Simulation summary

Formula  Symmetry  Theory  Result
Ga4TeSe3  P3m1  GW (G0W0@PBE)  calculated smallest direct gap 1.155 eV
Nb4V2C3N3  P3m1  GGA-PBEsol  calculated band gap 0.0 eV
Pb5S4Se  I4/mmm  r2SCAN meta-GGA  volume 27 Å³ per atom
Hf3SiO8  Immm  mBJ  calculated band gap 4.7 eV